Computed values

ErFe4Ge2 (erbium iron germanide) in Pnnm was studied in r²SCAN, where its elastic constant C11 equals 162 GPa, its elastic constant C12 equals 82.5 GPa, its elastic constant C13 equals 112 GPa, its elastic constant C22 equals 201 GPa, its elastic constant C23 equals 64.6 GPa and its elastic constant C33 equals 249 GPa.
PtTe2F in C2/m was studied in r²SCAN+rVV10, where its elastic constant C11 equals 44.3 GPa, its elastic constant C12 equals 31.1 GPa, its elastic constant C13 equals 12.9 GPa, its elastic constant C22 equals 148 GPa, its elastic constant C23 equals 30.7 GPa and its elastic constant C33 equals 84.5 GPa.
the Mg-Ni-Rh compound Mg6Ni5Rh in Cmmm was studied in r²SCAN, where its elastic constant C11 equals 193 GPa, its elastic constant C12 equals 29.6 GPa, its elastic constant C13 equals 83.8 GPa, its elastic constant C22 equals 192 GPa, its elastic constant C23 equals 84.0 GPa and its elastic constant C33 equals 141 GPa.
Mg3Ni2 in R-3 was studied in r²SCAN, where its elastic constant C15 equals -5.0 GPa.
MgSeO3 (magnesium selenite) in Pnma was studied in r²SCAN, where its elastic constant C44 equals 87.0 GPa, its elastic constant C55 equals 59.8 GPa and its elastic constant C66 equals 57.3 GPa.
Within r²SCAN+rVV10, the Pd-Au-Bi compound PdAu2Bi4 in C2/m is found to have an elastic constant C11 of 119 GPa, an elastic constant C12 of 68.6 GPa, an elastic constant C13 of 62.2 GPa, an elastic constant C22 of 99.7 GPa, an elastic constant C23 of 65.9 GPa and an elastic constant C33 of 96.5 GPa.
Ba2PdInO6 (barium palladium indium oxide) in Fm-3m was studied in r²SCAN, where its elastic constant C11 equals 262 GPa, its elastic constant C12 equals 85.9 GPa and its elastic constant C44 equals 70.9 GPa.
BaRu2O8 (barium ruthenium oxide) in C2/m was studied in r²SCAN, where its elastic constant C46 equals 0.9 GPa.
Zn2MnF6 in R3 was studied in r²SCAN+U, where its elastic constant C15 equals 1.7 GPa.
Ba2C2I in P-1 was studied in r²SCAN+rVV10, where its elastic constant C45 equals -2.3 GPa, its elastic constant C46 equals -2.9 GPa and its elastic constant C56 equals 11.0 GPa.
Within r²SCAN+U, Ni3PtO8B2 in C2/m is found to have an elastic constant C46 of -6.5 GPa.
Within r²SCAN, NbFeNiIr in Pmmm is found to have an elastic constant C11 of 298 GPa, an elastic constant C12 of 183 GPa, an elastic constant C13 of 166 GPa, an elastic constant C22 of 338 GPa, an elastic constant C23 of 190 GPa and an elastic constant C33 of 393 GPa.
Within r²SCAN+rVV10, Bi3GaS6 (bismuth gallium sulfide) in Cmc2_1 is found to have an elastic constant C11 of 98.4 GPa, an elastic constant C12 of 32.3 GPa, an elastic constant C13 of 56.1 GPa, an elastic constant C22 of 88.1 GPa, an elastic constant C23 of 44.1 GPa and an elastic constant C33 of 101 GPa.
Within r²SCAN, the Ta-Nb-Al compound TaNb14Al in P4/mmm is found to have an elastic constant C11 of 246 GPa, an elastic constant C12 of 136 GPa, an elastic constant C13 of 135 GPa, an elastic constant C33 of 246 GPa, an elastic constant C44 of 24.4 GPa and an elastic constant C66 of 30.7 GPa.
Sc6Sb5Se in C2/m was studied in r²SCAN, where its elastic constant C11 equals 128 GPa, its elastic constant C12 equals 38.7 GPa, its elastic constant C13 equals 50.0 GPa, its elastic constant C22 equals 129 GPa, its elastic constant C23 equals 50.4 GPa and its elastic constant C33 equals 116 GPa.
Within r²SCAN, MnAl (manganese aluminum) in Pmma is found to have an elastic constant C11 of 240 GPa, an elastic constant C12 of 41.1 GPa, an elastic constant C13 of -0.9 GPa, an elastic constant C22 of 214 GPa, an elastic constant C23 of 59.1 GPa and an elastic constant C33 of 193 GPa.
the Zr-Pd-In compound ZrPd4In3 in P4/mmm was studied in r²SCAN, where its elastic constant C11 equals 208 GPa, its elastic constant C12 equals 82.2 GPa, its elastic constant C13 equals 124 GPa, its elastic constant C33 equals 159 GPa, its elastic constant C44 equals 60.6 GPa and its elastic constant C66 equals 23.7 GPa.
Within r²SCAN, ZnGeTeO6 in P-31c is found to have an elastic constant C11 of 335 GPa, an elastic constant C12 of 156 GPa, an elastic constant C13 of 74.9 GPa, an elastic constant C33 of 191 GPa, an elastic constant C44 of 44.7 GPa and an elastic constant C15 of -12.4 GPa.
TiTa5C4 in C2/m was studied in r²SCAN, where its elastic constant C44 equals 141 GPa, its elastic constant C55 equals 112 GPa, its elastic constant C66 equals 134 GPa, its elastic constant C15 equals -3.6 GPa, its elastic constant C25 equals 2.8 GPa and its elastic constant C35 equals 16.2 GPa.
Within r²SCAN, the Ti-W compound TiW in Amm2 is found to have an elastic constant C11 of 305 GPa, an elastic constant C12 of 161 GPa, an elastic constant C13 of 153 GPa, an elastic constant C22 of 297 GPa, an elastic constant C23 of 154 GPa and an elastic constant C33 of 301 GPa.
Within r²SCAN, GaCu2HoSr2O7 in Ima2 is found to have an elastic constant C11 of 182 GPa, an elastic constant C12 of 70.7 GPa, an elastic constant C13 of 65.9 GPa, an elastic constant C22 of 239 GPa, an elastic constant C23 of 87.0 GPa and an elastic constant C33 of 267 GPa.
vaterite-type gadolinium orthoborate in C2/c was studied in r²SCAN, where its elastic constant C44 equals 112 GPa, its elastic constant C55 equals 115 GPa, its elastic constant C66 equals 90.2 GPa, its elastic constant C15 equals 2.0 GPa, its elastic constant C25 equals -3.6 GPa and its elastic constant C35 equals 7.4 GPa.
Within r²SCAN, SmRhGe (samarium rhodium germanide) in Pnma is found to have an elastic constant C44 of 72.7 GPa, an elastic constant C55 of 47.1 GPa and an elastic constant C66 of 57.8 GPa.
Within r²SCAN, ScZr2P (scandium zirconium phosphide) in Cmcm is found to have an elastic constant C44 of 48.7 GPa, an elastic constant C55 of 92.4 GPa and an elastic constant C66 of 53.9 GPa.
Within r²SCAN+rVV10, AlSi2Te6 in C2/c is found to have an elastic constant C44 of 3.8 GPa, an elastic constant C55 of 17.6 GPa, an elastic constant C66 of 4.9 GPa, an elastic constant C15 of 2.8 GPa, an elastic constant C25 of -2.6 GPa and an elastic constant C35 of -6.6 GPa.
Within r²SCAN+rVV10, MnNbSe4 (manganese niobium selenide) in P2/m is found to have an elastic constant C11 of 88.0 GPa, an elastic constant C12 of 24.9 GPa, an elastic constant C13 of 19.4 GPa, an elastic constant C22 of 102 GPa, an elastic constant C23 of 17.0 GPa and an elastic constant C33 of 36.7 GPa.
Within r²SCAN+rVV10, the Ba-Pd-Pt compound Ba6PdPt2 in P-31m is found to have an elastic constant C11 of 35.1 GPa, an elastic constant C12 of 11.3 GPa, an elastic constant C13 of 7.6 GPa, an elastic constant C33 of 19.4 GPa, an elastic constant C44 of 2.9 GPa and an elastic constant C15 of 2.6 GPa.
CdPbOCl2 in P2_1/c was studied in r²SCAN, where its elastic constant C44 equals 10.8 GPa, its elastic constant C55 equals 10.8 GPa, its elastic constant C66 equals 12.2 GPa, its elastic constant C15 equals -2.3 GPa, its elastic constant C25 equals 0.7 GPa and its elastic constant C35 equals -2.2 GPa.
La6CoRh2Au in R3 was studied in r²SCAN, where its elastic constant C11 equals 43.3 GPa, its elastic constant C12 equals 23.5 GPa, its elastic constant C13 equals 23.2 GPa, its elastic constant C33 equals 62.4 GPa, its elastic constant C44 equals 12.5 GPa and its elastic constant C14 equals 0.2 GPa.
VMnB2 in Amm2 was studied in r²SCAN, where its elastic constant C11 equals 556 GPa, its elastic constant C12 equals 120 GPa, its elastic constant C13 equals 77.7 GPa, its elastic constant C22 equals 432 GPa, its elastic constant C23 equals 95.4 GPa and its elastic constant C33 equals 507 GPa.
Within r²SCAN, Y3CSb in P4/mbm is found to have an elastic constant C11 of 159 GPa, an elastic constant C12 of 55.0 GPa, an elastic constant C13 of 48.1 GPa, an elastic constant C33 of 149 GPa, an elastic constant C44 of 51.9 GPa and an elastic constant C66 of 56.5 GPa.
the In-Ga compound In2Ga in I4/mcm was studied in r²SCAN, where its elastic constant C11 equals 51.7 GPa, its elastic constant C12 equals 41.5 GPa, its elastic constant C13 equals 43.7 GPa, its elastic constant C33 equals 50.7 GPa, its elastic constant C44 equals 4.6 GPa and its elastic constant C66 equals 5.8 GPa.